Simulation summary

the gas-phase reaction Ti(NMe2)(OMe)3 → TiH(OMe)3 + MeN=CH2 / r2SCAN-D4//PBE0-D3(BJ) (remark: not checked against measurements) / reaction enthalpy at 298 K: 197.4 kJ/mol
gas-phase reaction SiCl3(CH2CH2CH3) + SiH3NHSiH3 → SiCl2(N(SiH3)2)(CH2CH2CH3) + HCl, second reactant: a molecular model of an imide bridge; surface modeled: silicon nitride / CCSD(T)//ωB97X-D3(BJ) (remark: not checked against measurements) / reaction enthalpy at 298 K: 12.2 kJ/mol
gas-phase ligand exchange Ru(EtCp)(dmpd) + AlH3 → RuH(EtCp) + AlH2(dmpd), dmpd: 2,4-dimethylpentadienyl / PBE0-D3(BJ)//ωB97X-D3(BJ) (remark: not checked against measurements) / reaction enthalpy at 298 K: 224.5 kJ/mol
gas-phase reaction between SiCl(CH3)3 and atomic H yielding Si(CH3)3 and HCl by abstraction / r2SCAN-D4//ωB97X-D3(BJ) / reaction enthalpy at 298 K: 56.5 kJ/mol
homogeneous gas reaction in which GeCl4 and AlH3 swap ligands to yield GeHCl3 and AlH2Cl / ωB97M-V//ωB97X-D3(BJ) (remark: not checked against measurements) / reaction enthalpy at 298 K: -104.2 kJ/mol / Gibbs energy of reaction at 100 °C and 1 bar: -114.4 kJ/mol / Gibbs energy of reaction at 200 °C and 1 bar: -117.2 kJ/mol / Gibbs energy of reaction at 300 °C and 1 bar: -119.9 kJ/mol / Gibbs energy of reaction at 400 °C and 1 bar: -122.7 kJ/mol
the gas-phase ligand exchange Ru(C2H5)Cp(CO)2 + SiH3N(CH3)2 → Ru(N(CH3)2)Cp(CO)2 + SiH3CH2CH3 / r2SCAN-D4//ωB97X-D3(BJ) (remark: not checked against measurements) / reaction enthalpy at 298 K: 60.7 kJ/mol
RhCl(CO) + HI → RhHClI(CO) (gas phase, oxidative addition) / ωB97M-V//ωB97X-D3(BJ) (remark: this method missed its lab check on transition metals' reaction enthalpies) / reaction enthalpy at 298 K: -115.6 kJ/mol / Gibbs energy of reaction at 100 °C and 1 bar: -66.2 kJ/mol / Gibbs energy of reaction at 200 °C and 1 bar: -52.8 kJ/mol / Gibbs energy of reaction at 300 °C and 1 bar: -39.4 kJ/mol / Gibbs energy of reaction at 400 °C and 1 bar: -26.1 kJ/mol
gas-phase silylation reaction WOCl4 + SiHCl3 → WO(SiCl3)Cl3 + HCl / CCSD(T)//ωB97X-D3(BJ) (remark: not checked against measurements) / reaction enthalpy at 298 K: 69.5 kJ/mol
gas-phase reaction Zr(CH3)2Cp2 → Zr(CH3)2Cp + Cp / optB88-vdW//PBE0-D3(BJ) (remark: not checked against measurements) / reaction enthalpy at 298 K: 413.5 kJ/mol
the gas-phase reaction Si(CH3)3(OCH3) + Si(NH2)(OSiH3)3 → Si(CH3)3(NHSi(OSiH3)3) + CH3OH, second reactant: a molecular model of an amino group on oxide; surface modeled: silicon oxynitride / r2SCAN-D4//ωB97X-D3(BJ) (remark: not checked against measurements) / reaction enthalpy at 298 K: 31.6 kJ/mol
gas-phase reaction Al(N(CH3)2)2(MeCp) → AlH(N(CH3)2)(MeCp) + CH3NCH2 / ωB97M(2)//PBE0-D3(BJ) (remark: not checked against measurements) / reaction enthalpy at 298 K: 144.2 kJ/mol
gas-phase reaction TiF4 + H2O → TiF3(OH) + HF / PBE0-D3(BJ) (remark: not checked against measurements) / reaction enthalpy at 298 K: 38.2 kJ/mol / reaction entropy at 298 K and 1 bar: 24 J/(mol K)
homogeneous gas reaction in which WOCl4 and Zn(C2H5)2 swap ligands to yield WO(C2H5)Cl3 and Zn(C2H5)Cl / ωB97M-V//ωB97X-D3(BJ) (remark: not checked against measurements) / reaction enthalpy at 298 K: -79.8 kJ/mol / Gibbs energy of reaction at 100 °C and 1 bar: -79.8 kJ/mol / Gibbs energy of reaction at 200 °C and 1 bar: -80.0 kJ/mol / Gibbs energy of reaction at 300 °C and 1 bar: -80.3 kJ/mol / Gibbs energy of reaction at 400 °C and 1 bar: -80.5 kJ/mol
formation of Nb(N(CH3)2)F4 and SiH3F from NbF5 and SiH3N(CH3)2 by gas-phase ligand exchange / r2SCAN-D4//ωB97X-D3(BJ) (remark: not checked against measurements) / reaction enthalpy at 298 K: -34.3 kJ/mol
gas-phase reaction NiF2 + SiH4 → NiHF + SiH3F / r2SCAN-D4//PBE0-D3(BJ) (remark: not checked against measurements) / reaction enthalpy at 298 K: -13.3 kJ/mol
gas-phase reaction Cu(Me-amd) → CuH + CH3NC(CH3)NCH2, Me-amd: N,N'-dimethylacetamidinate / r2SCAN-D4//PBE0-D3(BJ) (remark: not checked against measurements) / reaction enthalpy at 298 K: 162.5 kJ/mol